Formula & Space group & Case & Theory & Remark & Result \\
\hline
amorphous hydrogenated silicon carbonitride (a-SiCN:H) containing 39 at.% hydrogen (Si$_{36}$N$_{22}$C$_{28}$H$_{54}$ model) & - & reaction Si-CH3 + HF → Si-F + CH4 of one molecule with one Si-CH3 bond, mean from a sample of 3 typical bonds & PBE0-D3(BJ) on r2SCAN+rVV10 geometries & the same calculation in r2SCAN+rVV10 missed its lab check on reaction energies; the glass is a bond-switching model & E$_{products}$ − E$_{reactants}$ (free molecule and empty glass as reactants, byproduct removed to the gas phase) -1.50 eV \\
a-InGaZnO$_4$ (low density, 5.24 g/cc) & - & O atom (bonded to 1 In, 1 Ga and 2 Zn at 1.96 to 2.19 Å), melt-quench model no. 6, without defects & HSE06 on r2SCAN geometries & such values missed their lab check; a learned potential made the glass & ¹⁷O C_Q -1.56 MHz \\
clean Cu(111) & - & MoO2Cl2 adsorbed on a full inhibitor layer of ethanol (bound by EtOH → C2H5O* + ½ H2; 4.7 per nm²), less one molecule per cell,, supercell area of 1.48 nm² & transition-state theory on r2SCAN+rVV10 & not checked against measurements; a better pose may have been missed; the inhibitors move aside, over an unknown barrier; with estimated vibrations & Arrhenius activation energy of molecular desorption at 400 °C 1.81 eV; log10 A (s⁻¹), molecular desorption, 400 °C 17.4; 250 °C rate constant for desorption as the intact molecule, as log10(k/s⁻¹) 0.0; 400 °C rate constant for desorption as the intact molecule, as log10(k/s⁻¹) 3.9; 550 °C rate constant for desorption as the intact molecule, as log10(k/s⁻¹) 6.3 \\
Σ17 (334)[1$\bar{1}$0] symmetric tilt grain boundary in CsCl-type RhAl & - & - & DFT-PBEsol & not checked against measurements; a lower structure may exist & interfacial energy of the grain boundary 1.706 J m-2 \\
4H-SiC & P63mc & P on Si's site next to a vacancy of Si, 4H polytype, charge -2, spin 1/2, on the hexagonal site of Si and the quasi-cubic site of Si, about C1 symmetry, nucleus: P with 4 C at 1.70 to 1.85 Å, part of the defect, 3.73 Å from the atom with the most spin & DFT-HSE06 & the isotropic part lacks core polarization & isotropic ³¹P hyperfine coupling constant -4.07 MHz; anisotropic part of the ³¹P hyperfine tensor, (A∥ − a$_{iso}$)/2 0.52 MHz \\
amorphous In-Ga-Zn-O (In:Ga:Zn = 1:4:1) & - & Zn atom (neighbours O at 1.92, 1.98, 2.02 and 2.04 Å; nearest metal Ga at 2.89 Å; 4.64 Å from the defect) at an O vacancy holding two H (charge +1; as H2; the missing O was bonded to 3 Ga; nearest metals Ga at 1.9 Å, Ga at 2.4 Å, Ga at 2.8 Å, Ga at 3.0 Å and Ga at 3.2 Å) & HSE06 on r2SCAN geometries & not checked against measurements; a learned potential made the glass; the isotropic part lacks core polarization; this form is never the stable one in HSE06 & a$_{iso}$(⁶⁷Zn) 8.2 MHz; ⁶⁷Zn hyperfine tensor eigenvalue closest to zero 7.8 MHz; principal ⁶⁷Zn hyperfine coupling constant of intermediate magnitude 8.0 MHz; principal ⁶⁷Zn hyperfine coupling constant of largest magnitude 8.8 MHz \\
joint attack of aqueous HF and H$_3$O⁺ on cluster-modeled low-k organosilicate (Si(CH$_3$)(OH)$_2$-OSi(OH)$_3$) with Si-O bond rupture & - & 1 M pre-complexed etchant, +3 explicit H2O, associative route & ωB97M-V/C-PCM//B3LYP-D4 & this method missed its lab check; the change with temperature is unreliable & decadic logarithm of the Eyring–Polanyi rate per bond in s⁻¹ at 80 °C with the pre-formed etchant complex at 1 mol dm⁻³ 3.9 \\
clean W(110) & - & surface W atom (bonded to H and 10 W; level with the adsorbate-free surface's top heavy atom; one of 2 alike) beside reacted Hf(NMe2)4 (split into C8H23HfN4 (on W) and H (on W)), coverage 0.88 × 10¹⁴ cm⁻² & RPBE ΔSCF on r2SCAN+rVV10 geometries & its lab check passed, but had no case like this; other products may be lower & W 4f7/2 XPS peak position on a Fermi-referenced binding-energy scale calibrated with one measured line 31.17 eV; W 4f7/2 core-level shift with respect to the substrate line -0.22 eV \\
manganese at the (11$\bar{2}$3)[1$\bar{1}$00] symmetric tilt grain boundary in hcp ruthenium & - & one Ru atom replaced by solute per 0.83 nm² of GB, 1.7 Å from the boundary plane & DFT-r2SCAN & this method missed its lab check & E$_{seg}$ relative to a substitutional site in bulk Ru (negative if bound) -0.31 eV \\
SiI3N(CH3)2 adsorbed on Si-terminated tetragonal WSi2(112) & - & - & detailed balance with unit sticking on r2SCAN+rVV10//rev-vdW-DF2 & the same calculation in rev-vdW-DF2 missed its lab check on binding energies & log10 k$_{des}$ (s⁻¹) at 200 °C 6.6; log10 k$_{des}$ (s⁻¹) at 300 °C 8.8; log10 k$_{des}$ (s⁻¹) at 400 °C 10.3 \\
amorphous Ga-Zn-O with Ga:Zn = 1:2 & - & Ga atom (neighbours O at 1.81, 1.86 and 1.87 Å; nearest metal Ga at 2.88 Å; 1.9 Å from the defect) at an O vacancy (charge +1; the missing O was bonded to 3 Ga; nearest metals Ga at 1.6 Å, Ga at 1.9 Å, Ga at 2.4 Å, Zn at 3.5 Å and Zn at 3.7 Å) & DFT-r2SCAN & not checked against measurements; a learned potential made the glass; this method's Ga and In couplings were 30 to 70% too small in two measured radicals; the isotropic part lacks core polarization; this form is never the stable one in HSE06 & isotropic hyperfine coupling a$_{iso}$ of gallium-69 830 MHz; ⁶⁹Ga hyperfine tensor principal component with the smallest absolute value 775 MHz; principal ⁶⁹Ga hyperfine coupling constant of intermediate magnitude 780 MHz; largest-magnitude principal value of the ⁶⁹Ga hyperfine tensor 937 MHz \\
WCl$_4$⁻ formation by electron attachment to gas-phase WHCl$_4$ with loss of a neutral hydrogen atom & - & - & CCSD(T)//ωB97X-D3(BJ) & not checked against measurements & thermodynamic threshold energy at 0 K -0.35 eV \\
gaseous CoOI & - & name: iodooxocobalt & binary-encounter-Bethe (BEB) theory on Hartree-Fock orbitals with an ωB97M-V threshold & not checked against measurements; its ionization threshold is unsure; Hartree-Fock's electronic state may differ from DFT's & peak electron-impact TICS 9.16 Å²; electron energy at the peak of the ionisation cross section 66 eV \\
clean Si(001)-(2×1) with a single subsurface Sb dopant atom just under the site & - & reaction GeH4(g) → GeH3* + H* (dissociative adsorption) at the two atoms of one dimer (bare Si and bare Si), surface supercell of 2.36 nm² & r2SCAN+rVV10 & this method missed its lab check on barriers; a barrierless path may exist & energy barrier measured from the adsorbed state 0.40 eV; transition state energy with respect to the isolated reactants -0.07 eV; reverse activation barrier E$_a$(rev) 2.17 eV \\
α-cristobalite SiO$_2$(101) surface with 4.9 single silanol groups per nm² & - & O atom (in C4H10AlO4; bonded to H and O; accepting an H bond from O, donating an H bond to O) of the adsorbed product of the step O-AlMe(OiPr)* + O3 → O-Al(OiPr)(CH2-OOOH)* (earlier: AlMe2(OiPr) monomer binds at O-H and loses Me as CH4), coverage 0.61 × 10¹⁴ cm⁻² & PBEsol ΔSCF on r2SCAN+rVV10 geometries & its lab check passed, but had no case like this; the product may have lower forms; less sure, as electrons probably drifted into a level that the hole pulls down & oxygen 1s ionisation energy referred to the adsorbate-free surface's vacuum level after calibration against a single measured line 539.26 eV; O 1s core-level shift with respect to the substrate line 1.32 eV \\
Si cluster model Si(SiH$_3$)F$_2$-H undergoing Si-H oxidation by H$_2$O$_2$ in water & - & 3 extra explicit H2O, [etchant] = 1 M, multistep oxidation pathway & LC-ωPBE-D3(BJ)/SMD//B3LYP-D4 & this method missed its lab check; the change with temperature is unreliable & per-bond log10 TST rate (rate in s⁻¹) for 1 M etchant at T = 80 °C -5.9 \\
ligand-exchange pathway from Ta(CH$_3$)$_3$Cl$_2$ + AlH$_3$ to TaH(CH$_3$)$_2$Cl$_2$ + AlH$_2$(CH$_3$) in the gas phase & - & - & transition-state theory with Eckart tunneling on CCSD(T)//ωB97X-D3(BJ) & not checked against measurements; one step's saddle wasn't found in DFT; overstated, as the saddle lies below the reactants; its basis overbinds saddles with such heavy atoms, so the barrier is probably too low & log₁₀[k$_∞$(100 °C)/(cm³ molec⁻¹ s⁻¹)] -9.4; log₁₀[k$_∞$(200 °C)/(cm³ molec⁻¹ s⁻¹)] -9.5; log₁₀[k$_∞$(300 °C)/(cm³ molec⁻¹ s⁻¹)] -9.9; log₁₀[k$_∞$(400 °C)/(cm³ molec⁻¹ s⁻¹)] -10.2 \\
free-standing (100) slab of antipolar orthorhombic (Pbca) HfO$_2$ with 6 cation layers & - & indices w.r.t. 10.0×5.2×5.0 Å cell, O swapped for 2 F on both sides, 1× per side per 26 Å² & r2SCAN+rVV10 & not checked against measurements & ⟨d$_M$–O⟩ for surface μ_4-O 2.19 Å; ⟨q$_{Bader}$⟩ of surface O_4c -1.35 e \\
(0001)-oriented LaF$_3$ surface & - & ligand transfer F* + AlCl(CH3)2 → CH3* + AlFCl(CH3), which hands CH3 to a top La atom (originally bonded to 9 F), cell area 1.33 nm² & r2SCAN+rVV10 & - & r(C-La) at the TS, bond formed 2.60 Å; r(Al-F) at the TS, bond formed 1.75 Å; Al-C separation at the saddle point (bond broken in the reaction) 2.84 Å; r‡(F-La), shorter of two cleaved bonds 2.41 Å; F-La interatomic distance at the saddle point, longer of two bonds the reaction breaks 2.58 Å; lower bound on the imaginary-mode wavenumber of the transition state 155 cm-1 \\
Br in place of one Co atom 3.0 Å below the Co/Si-terminated CoSi(100) surface & - & - & r2SCAN+rVV10 on rescaled rev-vdW-DF2 geometries & the same calculation in rev-vdW-DF2 missed its lab check on pure metals; the slab may have a lower magnetic state; the clean slab may be magnetic; metastable, as a structure with a displaced host atom lies over 1 eV lower & substitution energy with Br referenced to HBr(g) − ½ H$_2$(g) and Co to ferromagnetic bulk Co 6.61 eV \\
an extra Cu atom in amorphous SiOCN with 11% H & - & charge 0, mean over cells' lowest sites & DFT-r2SCAN & not checked against measurements; the glass is a bond-switching model & incorporation energy with respect to bulk Cu 2.02 eV; E$_{sol}$ (ref. free Cu atom) -1.88 eV \\
amorphous In-Zn oxide (In:Zn = 1:3) & - & - & DFT-r2SCAN & a learned potential made the glass & percentage of 3-coordinated O 8 %; percentage of 4-coordinated O 87 %; percentage of 5-coordinated O 4 % \\
chlorine transfer to the surface (MoO$_2$Cl$_2$* → MoO$_2$Cl* + Cl*) on tetragonal MoSi$_2$(112) with Si termination and an initial Cl adatom density of 8.1 nm⁻² & - & A = 1.24 nm² & harmonic transition-state theory on rev-vdW-DF2 & this method missed its lab check on clean surfaces' barriers; the layer has a lower arrangement that the search missed; the surface itself rearranges; the layer rearranges into a higher form than its reference, and a lower one may exist; may include a further rebuilding of the surface; no saddle was found on the path; may be too fast, as any rise to the separated fragments isn't counted & log10 γ (reaction probability per gas-phase collision with the surface, no blocking by the layer, 300 °C) -1.2 \\
bare Si(001) slab with the (2×1) reconstruction & - & band of the Si-H stretch of SiH bonded to three Si (one mode per cell) at the reacting site after the step Si2H6(g) → Si2H5* + H* (at neighbouring atoms of two dimers in one row (bare Si and bare Ge)), simulation cell of 2.4 nm² & rev-vdW-DF2 & the product may have lower forms & average bond length for the stretching mode 1.508 Å \\